Calculated properties

[r²SCANh] CuNi3O4 (space group I4/mcm): formation energy from the elements = -1.28 eV/atom
[r2SCAN meta-GGA] Sc2Mn5S8 (space group I4/mmm): formation energy from the elements = -1.40 eV/atom
[r²SCANh] ZrSrSeS2 (space group Pnma): formation energy from the elements = -2.04 eV/atom
[HSE06 hybrid DFT] Al2YLaO6 (space group Pmn2_1): formation energy from the elements = -3.43 eV/atom